Relaxed structures from a DFT study of Ti(CH3CH(CH3)O)3(NH3) adsorbed on N/Ti-terminated TiN(100)

They can include metastable forms and reference structures, such as a clean host or a free molecule. Learned potentials proposed many of the starting structures, and made any amorphous part.

A slab (C9H24N61O3Ti61), relaxed in rev-vdW-DF2 with the first 60 atoms held:
158
Lattice="12.3329 0 0 -5.8037 10.882 0 0 0 25" pbc="T T F"
N 0.01 0 6
Ti 7.627 0.363 6
N 2.912 0.726 6
Ti 10.529 1.088 6
N 5.814 1.451 6
Ti 1.098 1.814 6
N 8.716 2.176 6
Ti 4 2.539 6
N -0.715 2.902 6
Ti 6.902 3.265 6
N 2.186 3.627 6
Ti 9.804 3.99 6
N 5.088 4.353 6
Ti 0.373 4.715 6
N 7.99 5.078 6
Ti 3.275 5.441 6
N -1.441 5.804 6
Ti 6.177 6.167 6
N 1.461 6.529 6
Ti -3.255 6.892 6
N 4.363 7.255 6
Ti -0.353 7.617 6
N 7.265 7.98 6
Ti 2.549 8.343 6
N -2.166 8.706 6
Ti 5.451 9.068 6
N 0.736 9.431 6
Ti -3.98 9.794 6
N 3.637 10.156 6
Ti -1.078 10.519 6
Ti 0.01 0 8.115
N 7.627 0.363 8.115
Ti 2.912 0.726 8.115
N 10.529 1.088 8.115
Ti 5.814 1.451 8.115
N 1.098 1.814 8.115
Ti 8.716 2.176 8.115
N 4 2.539 8.115
Ti -0.715 2.902 8.115
N 6.902 3.265 8.115
Ti 2.186 3.627 8.115
N 9.804 3.99 8.115
Ti 5.088 4.353 8.115
N 0.373 4.715 8.115
Ti 7.99 5.078 8.115
N 3.275 5.441 8.115
Ti -1.441 5.804 8.115
N 6.177 6.167 8.115
Ti 1.461 6.529 8.115
N -3.255 6.892 8.115
Ti 4.363 7.255 8.115
N -0.353 7.617 8.115
Ti 7.265 7.98 8.115
N 2.549 8.343 8.115
Ti -2.166 8.706 8.115
N 5.451 9.068 8.115
Ti 0.736 9.431 8.115
N -3.98 9.794 8.115
Ti 3.637 10.156 8.115
N -1.078 10.519 8.115
Ti 7.612 0.347 10.232
N 2.913 0.723 10.243
Ti 10.527 1.091 10.213
N 5.809 1.445 10.236
Ti 1.092 1.814 10.214
N 8.712 2.169 10.243
Ti 4.004 2.537 10.22
N -0.714 2.906 10.243
Ti 6.903 3.256 10.218
N 2.186 3.627 10.245
Ti 9.805 3.989 10.215
N 5.086 4.353 10.244
Ti 0.38 4.737 10.225
N 7.991 5.078 10.242
Ti 3.258 5.454 10.237
N -1.436 5.814 10.247
Ti 6.178 6.165 10.221
Ti -3.243 6.908 10.224
N 4.36 7.256 10.239
N 7.266 7.977 10.236
Ti 2.523 8.333 10.226
Ti 5.454 9.063 10.223
Ti -3.965 9.779 10.238
N 3.636 10.151 10.242
Ti -1.073 10.494 10.229
N -5.793 10.879 10.243
N 1.459 6.532 10.264
N -2.164 8.705 10.267
N 0.736 9.432 10.259
Ti -0.34 7.637 10.388
Ti 2.904 0.743 12.226
Ti 5.808 1.465 12.237
Ti 8.721 2.179 12.229
Ti -0.712 2.88 12.233
Ti 2.182 3.612 12.235
Ti 5.085 4.348 12.231
Ti 7.97 5.066 12.23
Ti -1.48 5.74 12.238
Ti 4.377 7.261 12.234
Ti 7.255 7.967 12.236
Ti 3.657 10.162 12.227
Ti -5.795 10.879 12.232
N 2.577 8.353 12.348
N -1.094 10.541 12.345
N 7.651 0.39 12.363
N 10.532 1.086 12.392
N 1.094 1.81 12.395
N 3.996 2.538 12.398
N 6.9 3.263 12.392
N 9.798 3.98 12.407
N 0.364 4.691 12.385
N 3.294 5.422 12.379
N 6.176 6.158 12.397
Ti 1.521 6.497 12.396
N -3.271 6.869 12.364
N -0.358 7.611 12.43
Ti -2.229 8.741 12.397
N 5.452 9.069 12.398
Ti 0.771 9.488 12.39
N -4.003 9.806 12.388
Ti -0.299 7.716 14.36
O 1.353 6.612 14.513
O 0.688 9.409 14.486
H 6.681 1.346 14.611
O -2.077 8.561 14.553
H 4.997 0.704 14.738
H 4.178 6.379 14.661
H 7.424 8.588 14.656
H -0.711 5.03 14.909
H 2.774 4.373 15.035
H -2.238 5.665 15.025
H 8.156 6.99 15.025
H 3.514 8.021 14.982
H -3.62 10.698 15.063
C 5.966 0.797 15.25
N -1.251 5.835 15.26
H 2.813 10.785 15.323
C 3.607 6.999 15.375
C 8.018 8.016 15.394
C 2.226 6.385 15.613
C -2.979 8.719 15.645
C 0.725 10.302 15.598
C 2.331 4.888 15.904
C -3.197 10.198 15.951
H 1.345 4.443 16.104
C 2.154 10.408 16.123
H 5.82 1.397 16.162
H -2.255 10.693 16.22
H -1.183 5.813 16.287
H 4.185 7.033 16.313
H 7.423 7.98 16.321
H 0.086 9.865 16.399
H 1.782 6.886 16.503
H -2.51 8.246 16.538
H 2.53 9.432 16.456
H 2.977 4.702 16.776
H -3.906 10.322 16.784
H 8.009 0.228 16.97
